First-principles data

porous methylated silica glass (SiCOH) containing two CH3 groups per three Si (modeled by Si27C18O45H54), one H2 molecule, most favorable site in one cell, center to nearest glass atom 2.7 Å before insertion, shortest contact after insertion 2.56 Å for H–H, no thermal motion; r²SCAN+rVV10 (remark: the glass is a bond-switching model); harmonic wavenumber of the guest with the glass held still (highest mode): 4370 cm-1; harmonic wavenumber of the guest with the glass held still (2nd highest mode): 220 cm-1; harmonic wavenumber of the guest with the glass held still (3rd highest mode): 200 cm-1; harmonic wavenumber of the guest with the glass held still (4th highest mode): 130 cm-1
gaseous Pt(OAc)2⁻, doublet, anion of: bis(acetato)platinum; ωB97X-D3(BJ); Hirshfeld charge on the Pt atom: 0.14 e; Hirshfeld charge on each acetato ligand: -0.57 e; Hirshfeld spin population on the Pt atom: 0.88; Hirshfeld spin population on each acetato ligand: 0.06
SrIrGe3 (I4mm), r2SCAN-relaxed structure; r²SCAN + Boltzmann transport with a constant relaxation time (remark: this method missed its lab check on Hall coefficients for a constant mean free path; the mean Hall coefficient's sign depends on the scattering that is assumed); ordinary weak-field Hall coefficient at 295 K (negative if electron-like) (field along a): 2.07 ×10⁻¹⁰ m³/C; ordinary weak-field Hall coefficient at 295 K (negative if electron-like) (field along c): 4.89 ×10⁻¹⁰ m³/C; ordinary weak-field Hall coefficient at 295 K (negative if electron-like) (averaged over directions): 3.01 ×10⁻¹⁰ m³/C
AlCl3 on mono-Cl-terminated Si(100)-(2×1), both dimer atoms carrying one Cl each, 0.85 intact molecules per nm²; RPA@PBEsol//r²SCAN+rVV10 (remark: not checked against measurements; counts from the monomer, though the vapour can be largely dimers); adsorption energy (negative if bound): -0.35 eV
w-Al0.67Sc0.33N with Zn at 6.25% of the metal sites and charge-balancing vacancies at 2.08% of the N sites, unstressed, disorder represented by a single Al29Sc16Zn3N47 quasirandom cell; HSE06; static permittivity perpendicular to c (at fixed strain): 9.40; static permittivity along c (at fixed strain): 13.08
surface reaction CCHCHC_ads → CHCHC_ads + C_ads over Mo(321); harmonic transition-state theory on rev-vdW-DF2 (remark: this method missed its lab check on barriers); log10 of the forward rate constant in s⁻¹ (200 °C): 4.5; log10 of the forward rate constant in s⁻¹ (300 °C): 6.0; log10 of the forward rate constant in s⁻¹ (400 °C): 7.0; log10 of the backward rate constant in s⁻¹ (300 °C, per site at unit coverages): 5.5
3-cation-layer brookite TiO2(111) slab in vacuum, indices defined for lattice constants 9.2, 5.4, 5.1 Å, nothing adsorbed; r²SCAN on r²SCAN+rVV10 geometries (remark: not checked against measurements); surface energy (mean of both faces): 0.98 J/m²; magnitude of the difference between its faces' vacuum levels: 0.00 eV
*Al(CH3CH(CH2)CH3)2(Me-amd) → *Al(CH3CH(CH2)CH3)2 + *Me-amd over NiAl(110) (Al/Ni-terminated), Me-amd: N,N'-dimethylacetamidinate; rev-vdW-DF2; Al-N distance in the transition state (breaking bond): 2.57 Å; magnitude of the transition state's imaginary frequency (rigid slab): 37 cm-1; net Bader charge on the adsorbate in the transition state: -0.34 e; zero-point correction to the forward barrier: -0.03 eV
the gas-phase reaction InF3(NMe3) → InF3 + NMe3; a collision-limit estimate on ωB97M(2)//PBE0-D3(BJ) (remark: not checked against measurements); log10 of an upper bound on the high-pressure rate constant in s⁻¹ (200 °C): -0.3; log10 of an upper bound on the high-pressure rate constant in s⁻¹ (300 °C): 2.9; log10 of an upper bound on the high-pressure rate constant in s⁻¹ (400 °C): 5.2
WSi2 (I4/mmm), freestanding 0.68-nm-thick (110)-oriented thin film, 3 atomic planes, ordered array of 5.6 Cl adatoms per nm² on the upper surface, at 300 K, current flow in the [1-10] direction; r2SCAN (remark: not checked against measurements; magnetic here, unlike the bulk, perhaps spuriously); ballistic conductance per width (Fermi level shifted by -0.2 eV): 3.85 G₀/nm; ballistic conductance per width (Fermi level shifted by -0.1 eV): 4.19 G₀/nm; ballistic conductance per width (Fermi level shifted by +0.1 eV): 5.15 G₀/nm; ballistic conductance per width (Fermi level shifted by +0.2 eV): 4.44 G₀/nm
a-Si3N4 (4.3 NH2/nm², 4.3 NH/nm²) after the reaction N-H* + MoOF4 → N-MoOF3* + HF, reaction MoOF3* + H2 → MoHOF2* + HF, A = 1.16 nm² per cell; optB88-vdW//r²SCAN+rVV10 (remark: not checked against measurements; an unconfirmed saddle; its edge-sharing tetrahedra may be unusually reactive; one patch of a glass that a learned potential made; the slab has a lower form); activation barrier (from the adsorbed state): 1.53 eV; transition-state energy (relative to the separated reactants): 1.42 eV
single ruthenium adatom on Cu(100) whose surface layer is a quarter Ir; PBEsol (remark: not checked against measurements; the adatom is metastable, as it's lower once it enters or rearranges the surface; the added element's arrangement is assumed); hopping diffusion barrier in the easiest direction: 1.117 eV; barrier for exchange with a surface atom: 0.504 eV
HfZrO4 (Pc), La(Hf), polar orthorhombic phase, Hf and Zr in alternate (001) planes, charge +2, spin 3/2, about C1 symmetry, nucleus: La with 8 O at 2.29 to 2.95 Å, part of the defect, 4.66 Å from the atom with the most spin; PBEsol on HSE06 geometries (remark: a lower, rearranged state exists; the defect's images may have set the spin's place; the isotropic part lacks core polarization); isotropic ¹³⁹La hyperfine coupling a: 28.4 MHz; axial ¹³⁹La hyperfine coupling b (A∥ = a + 2b): 14.4 MHz
polar o-HfO2 with 6.25% of the cations replaced by Ce, fully relaxed, one Hf30Ce2O64 special quasirandom structure (SQS), single-domain, x_1 along the long axis and x_3 along P, with P referenced to fluorite; HSE06 (remark: not checked against measurements); piezoelectric constant d33: -1.8 pm/V; piezoelectric constant d31: -3.9 pm/V; piezoelectric constant d32: -1.5 pm/V; piezoelectric constant d15: -3.4 pm/V; piezoelectric constant d24: 5.6 pm/V; piezoelectric constant d33,f of a clamped film (along c): -3.36 pm/V
NiSi (Pnma), interstitial N; r²SCAN + defect scattering theory (remark: not checked against measurements); residual resistivity in the dilute limit (averaged over directions): 21.5 μΩ cm per at.%; residual resistivity in the dilute limit (along a): 16.3 μΩ cm per at.%; residual resistivity in the dilute limit (along b): 25.9 μΩ cm per at.%; residual resistivity in the dilute limit (along c): 22.3 μΩ cm per at.%
bare W(110) surface, reaction HfCl4 → HfCl3* + Cl* at a full inhibitor layer of 1,2-ethanedithiol (bound by ethanedithiol → C2H4* + 2 S* + H2; 2.0 per nm²), in-plane cell area 1.48 nm², pressure of the gas 10 Pa; transition-state theory on r²SCAN+rVV10 (remark: not checked against measurements; an unconfirmed saddle; the inhibitors move aside, over an unknown barrier; the product can fall back, so it assumes a further step that takes 1 s; with estimated vibrations); log10 of the net rate per site in s⁻¹, ignoring competing reactions (150 °C): -1.1; log10 of the net rate per site in s⁻¹, ignoring competing reactions (250 °C): -3.6; log10 of the net rate per site in s⁻¹, ignoring competing reactions (350 °C): -5.2
gas-phase dissociation CoCp(NH3) → Co(NH3) + Cp; B2GP-PLYP-D3(BJ)//ωB97X-D3(BJ) (remark: not checked against measurements; a ground state's spin is unsure); bond dissociation energy at 0 K: 3.96 eV
cubic In2O3, H(i)–V(O) center, total magnetization (μB): 0 for q = +3, 1 for q = +2; DD-r²SCAN (remark: one charge is never the lowest (negative U); the pair isn't bound at some charges; such values missed their lab check); vertical photoionization energy (electron release from charge +2): 1.45 eV
hexagonal La2O3 (P-3m1), Zr(La), in the q = +1 charge state; r2SCAN (remark: such values missed their lab check); initial-state O 1s binding-energy shift from the perfect crystal (mean over 2 atoms 2.1 Å from the defect's centre, the lower in value of 2 sorts there): 0.21 eV; initial-state O 1s binding-energy shift from the perfect crystal (one atom 2.1 Å from the defect's centre, the higher in value of 2 sorts there): 0.42 eV; initial-state O 1s binding-energy shift from the perfect crystal (mean over 3 atoms 2.2 Å from the defect's centre): 0.24 eV; initial-state O 1s binding-energy shift from the perfect crystal (one atom 3.2 Å from the defect's centre): -0.03 eV
cleavage of chain-like *C6 into *CCCCC and *C on the Si-terminated (110) facet of Mo3Si, chain-C6: a chain of bare carbon atoms; harmonic transition-state theory on RPBE//rev-vdW-DF2; log10 of the forward rate constant in s⁻¹ (200 °C): 2.5; log10 of the forward rate constant in s⁻¹ (300 °C): 4.4; log10 of the forward rate constant in s⁻¹ (400 °C): 5.8; log10 of the backward rate constant in s⁻¹ (300 °C, per site at unit coverages): 8.0
amorphous ternary oxide containing gallium and zinc in a mole ratio of 2 to 1, Ga atom (neighbours O at 1.81, 1.87 and 1.93 Å; nearest metal Zn at 3.01 Å; 1.92 Å from the defect) with the most spin in its sphere at an O vacancy (charge +1; the missing O was bonded to 2 Ga and 1 Zn; nearest metals Zn at 1.9 Å, Ga at 1.9 Å, Ga at 2.5 Å, Ga at 3.1 Å and Ga at 3.2 Å); r2SCAN (remark: not checked against measurements; a learned potential made the glass; this method's Ga and In couplings were 30 to 70% too small in two measured radicals; the isotropic part lacks core polarization; this form is never the stable one in HSE06); isotropic ⁶⁹Ga hyperfine coupling: 1790 MHz; principal ⁶⁹Ga hyperfine value (smallest in size): 1726 MHz; principal ⁶⁹Ga hyperfine value (middle in size): 1729 MHz; principal ⁶⁹Ga hyperfine value (largest in size): 1915 MHz
the gas-phase dissociative ionization e⁻ + SnH3(OiPr) → SnH2(OiPr) + H⁺ + 2 e⁻; ωB97M-V//ωB97X-D3(BJ) (remark: not checked against measurements); thermochemical threshold energy at 0 K: 16.57 eV
amorphous InGaZnO4, O atom (bonded to 3 In and 1 Ga; to 2 In and 1 Ga without the defect; 3.66 Å from the defect) at interstitial H (charge -1; as a hydroxyl; nearest metals In at 2.4 Å, Zn at 2.5 Å, Ga at 2.6 Å, Zn at 2.9 Å and In at 3.0 Å); r2SCAN (remark: such values missed their lab check; a learned potential made the glass; the structure isn't a minimum in HSE06; it may ionize in a larger cell; metals trap two of the electrons, and in HSE06 such forms are almost never as stable as charge +1); quadrupole coupling C_Q of ¹⁷O: 2.17 MHz; field-gradient asymmetry η: 0.24
La substituting for Hf paired with an O vacancy at the 180° domain wall on (100) in polar orthorhombic (Pca2₁) HfO2, tetragonal order retained and polar layers in registry across the DW, defect charge +1, sites (0.5, 0, 0.5) and (0.25, -0.25, 0.75) of the nonpolar reference cell, O site coordination 3, 1 pair/51 Å² of DW, DW propagation by intra-tetrahedral O displacement; r²SCAN+rVV10 (remark: not checked against measurements; depends on the cell's width); barrier for the same area of wall without the defect: 0.308 eV